Calculated properties

rev-vdW-DF2 gives Al(dmap)Cl2 adsorbed on Al-terminated Ni2Al3(10-11) (dmap: 1-dimethylamino-2-propoxide) a ΔE_ZPE upon adsorption of 0 eV, a q_Bader(ads) of -1.14 e, a Δφ on adsorption at 1.93 nm² per adsorbate of -0.48 eV and an upper end of the adsorbate's harmonic vibrational spectrum of 3069 cm⁻¹. r2SCAN with a full core hole predicts that an O atom (neighbours Ga at 1.82 Å (which has 4 O), Ga at 1.89 Å (5 O), Zn at 1.97 Å (5 O)) in amorphous InGaZnO_x (In/Ga/Zn molar ratio 1/3/2) (defect-free, quenched sample 6, 1 eV broadening, energy scale calibrated to ZnO's measured peak) (remark: such values missed their lab check; a learned potential made the glass) has an onset energy of the oxygen K-edge NEXAFS spectrum at the 0.25 Mb level of 532.39 eV, an O K-edge XAS intensity-weighted average energy (IWAE, 528–548 eV) of 539.18 eV, a position of the 1st of 3 absorption peaks at the O K edge of 534.6 eV, an absorption peak position E_peak at the O K edge (peak 2 of 3) of 539.4 eV and a hν at O K-edge XAS peak 3 of 3 of 542.9 eV. LAK on r2SCAN geometries predicts that O-site-doped In2O3 (Ia-3) with [Br]/([Br] + [O]) = 1.04% (4.8×10²⁰ cm⁻³) (periodic array of neutral dopants, at the undoped r2SCAN lattice, no spin-orbit coupling) (remark: not checked against measurements) has a calculated Eg (undoped host) of 1.917 eV. hybrid DFT (HSE06) gives a Si-on-Hf substitution paired with a vacancy on the O sublattice in ordered Hf0.5Zr0.5O2 (space group Pc, No. 7) (polar orthorhombic phase, Hf and Zr in alternate (001) planes, charge +1, spin 1/2, on the O site with 2 Hf and 2 Zr at a mean 2.19 Å, about C1 symmetry, nucleus: O with 2 Zr at 2.05 to 2.10 Å and 1 Hf at 2.14 Å, 5.09 Å from the atom with the most spin) (remark: this charge is never the stable one) an isotropic ¹⁷O hyperfine constant A_iso of -8.72 MHz, an anisotropic ¹⁷O hyperfine coupling constant b (A∥ = a + 2b) of -1.98 MHz, an e²qQ/h for ¹⁷O of 1.79 MHz, an EFG asymmetry parameter η of 0.31, a local spin population from Voronoi analysis of 0.013 electrons and a net s-electron spin within the atom's projector augmented-wave sphere of 0.001 electrons.